When the gas-phase dissociative ionization e⁻ + PMe2(NiPr2) → PMe(NiPr2)⁺ + CH3 + 2 e⁻ is calculated with B2GP-PLYP-D3(BJ)//ωB97X-D3(BJ) (remark: not checked against measurements), the Eth (thermochemical, 0 K) is 8.74 eV.
When an In atom (bonded to 6 O at 2.12 to 2.25 Å) (the higher in coupling of 2 such) in amorphous In-Ga-Zn oxide (In:Ga:Zn = 3:1:1) (defect-free, quenched sample 7) is calculated with r2SCAN with semicore states (remark: such values missed their lab check, which had only other elements; a learned potential made the glass), the C_Q(¹¹⁵In) is -114 MHz.
When the O recoil in HfO2 (hafnium oxide) (monoclinic baddeleyite structure, axes a < b < c, β = 99°, bonded to 3 Hf, 192-atom cell at 0 K, kicked about 3° off [100], 34° from pointing at a bonded neighbour, on a line that passes 1.1 Å from the O atom 2.8 Å ahead, one trajectory after a recoil of 27.1 eV) is calculated with r2SCAN molecular dynamics, the time to peak potential energy is 32.1 fs, the displacement of the primary knock-on atom from its lattice site at maximum potential energy is 3.61 Å, the minimum Hf–Hf distance reached in the cell is 2.94 Å, the closest approach between any hafnium atom and any oxygen atom in the cell is 1.43 Å and the minimum O–O distance reached in the cell is 1.41 Å.
When the etch step *OH + *OH → *O + H2O(g) (H2O forming from OH and a neighbouring OH; once the site has reacted with 2 HCl) on pristine IrO2(110) surface (1.20 nm² cell) is calculated with r2SCAN+rVV10 (remark: not checked against measurements; a structure isn't fully relaxed; the initial surface may have a lower form), the reaction energy including product desorption is 3.84 eV.
When the Si_B-V_N associate in hexagonal boron nitride (at the measured lattice, charge +1, spin 1/2, about C2 symmetry, nucleus: B with 3 N at 1.44 to 1.47 Å, 2.45 Å from the atom with the most spin, mean of 2 alike) is calculated with DD-PBE0 on HSE06 geometries, the isotropic hyperfine parameter a for ¹¹B is 6.12 MHz, the A_dip(¹¹B) (A∥ = A_iso + 2A_dip) is 0.96 MHz, the ¹¹B quadrupolar coupling constant CQ is 3.66 MHz and the site spin magnetisation (Voronoi-cell integration) is 0.006 electrons.
When thermal ALD of Ir on Ir(100) from Ir(acac)(CO)2, then O2 (doses: 10 Pa for 2 s then 100 Pa for 10 s, with 5 s purges, acac: acetylacetonate) is calculated with a mean-field microkinetic model on rev-vdW-DF2 (worse than guessing on published processes) (remark: this model missed its lab check; the model has no sink for the precursor's carbon, so any that stays limits growth; the precursor may go on decomposing, so the real window may end far lower; the film may be impure), the ALD window start temperature (temperature scan 50 to 400 °C) is 50 °C.
When the reaction C2H5* + H* → C2H6(g) (recombinative desorption) at two bonded surface atoms (In-C2H5 and Sb-H) on otherwise clean InSb(110) surface (1.80 nm² cell) is calculated with HSE06-D3(BJ)//r2SCAN+rVV10 (remark: not checked against measurements), the ΔE_rxn (separated products) is -0.63 eV, the reaction energy to the adsorbed products, before desorption is -0.95 eV and the desorption energy of the gaseous product is 0.33 eV.
We ran ωB97M-V//ωB97X-D3(BJ) on the unimolecular decomposition Fe(CO)3(PF3)⁻ → CO + Fe(CO)2(PF3)⁻ in vacuum (remark: not checked against measurements; the double hybrid and the other functionals disagree; a ground state's spin is unsure) and found that its reaction energy for dissociation at 0 K is 1.95 eV.
When the gas-phase oxidative addition TaHCp2 + Si2H6 → TaH(SiH3)2Cp2 is calculated with transition-state theory with Eckart tunneling on ωB97M-V//ωB97X-D3(BJ) (remark: this method missed its lab check on rates; spin-contaminated; needs a change of spin, so may be far slower; may be far slower at low pressure; strong spin-orbit coupling is left out), the log₁₀ reaction probability per collision (100 °C, singlet surface, high-pressure limit) is -10.2, the log₁₀ reaction probability per collision (200 °C, singlet surface, high-pressure limit) is -9.3, the log₁₀ reaction probability per collision (300 °C, singlet surface, high-pressure limit) is -8.7 and the log₁₀ reaction probability per collision (400 °C, singlet surface, high-pressure limit) is -8.2.
We ran LAK on r2SCAN geometries on an O atom (bonded to 2 Ga and 1 Zn; 3.64 Å from the defect) at interstitial H (charge -1; as a hydroxyl; nearest metals Zn at 2.5 Å, Zn at 2.5 Å, Zn at 2.6 Å, Zn at 2.6 Å and Zn at 2.9 Å) in amorphous Ga-Zn oxide (Ga:Zn = 1:5) (remark: such values missed their lab check; a learned potential made the glass; it may ionize in a larger cell; metals trap two of the electrons, and in HSE06 such forms are almost never as stable as charge +1; includes a lasting rearrangement of the glass) and found that its ¹⁷O quadrupolar coupling constant C_Q is 5.02 MHz.
When Al migration by the vacancy mechanism in Ag in Fm-3m (path: the lowest for long-range travel, on Ag's site, paired with a vacancy of Ag) is calculated with DFT (PBEsol) (remark: a rival form or path lies close; this method missed its lab check), the ΔVm (> 0 if the migration barrier rises under compression) is 2.3 Å3, the strain derivative of the migration barrier for biaxial strain in the (111) plane (tensile positive), minimum over orientations is -24 meV/%, the strain derivative of the migration barrier for biaxial strain in the (111) plane (tensile positive), maximum over orientations is -5 meV/%, the (∂Em/∂ε)_min over orientations, uniaxial stress along [100], tension positive is -50 meV/% and the maximum strain derivative of the migration barrier over orientations, uniaxial stress along [100] (tensile strain positive) is 21 meV/%.
When wurtzite GaN with Be on 25% of the cation sites and Ge on 25% of the cation sites (stress-free, one quasi-random Ga24Be12Ge12N48 cell) is calculated with hybrid DFT (HSE06) (remark: not checked against measurements), the a-axis lattice parameter is 3.083 Å and the c-axis lattice parameter is 5.013 Å.
We ran RPBE on rescaled PBEsol geometries on the loosely packed step along the [11-2] direction on the (111) facet of cubic Ni (nickel) in Fm-3m (unreconstructed, one layer high, from the vicinal (354) surface with terraces 9.8 Å wide) (remark: the same calculation in r2SCAN+rVV10 missed its lab check) and found that its ledge formation energy per edge repeat unit is 689 meV and its E_step per unit length is 158.2 meV/Å.
We ran PBEsol ΔSCF on r2SCAN+rVV10 geometries on an O atom (bonded to C and Si, and to Si of the surface; O-C 1.44 Å, O-Si 1.92 Å, O-surface Si 1.75 Å) of intact adsorbed Si(nPr)(OMe)3 on dried amorphous SiO2 surface with strained, exposed Si and a free OH density of 1.4 nm⁻² (coverage 0.69 per nm²) (remark: not checked against measurements; one small patch, and a learned potential made the glass; the surface is metastable, as it has a lower form) and found that its core-level O 1s binding-energy shift (relative to O bonded to C and Si in gaseous Si(nPr)(OMe)3, 1.42 and 1.64 Å from its heavy neighbours) is 1.54 eV.
We ran rev-vdW-DF2 on a single H dopant replacing a host atom 1.9 Å under the Pd(100) surface (H sits at the side of the vacancy, whose formation is included) (remark: this method missed its lab check on pure metals) and found that its defect formation energy of substitutional H at Pd site, referenced to gaseous ½ H2 and elemental solid Pd is 0.62 eV and its E_seg (vs. equivalent site 3.9 Å deep, negative when this site is preferred) is -0.36 eV.
When V_O with 2 N substituting for 2 adjacent O, near the amorphous HfO2/amorphous Al2O3 interface (0.1 Å into the amorphous Al2O3 from interface 1) is calculated with hybrid DFT (HSE06) (remark: one site in one model), the net spin magnetic moment in charge state +2 is 0.00 Bohr magnetons.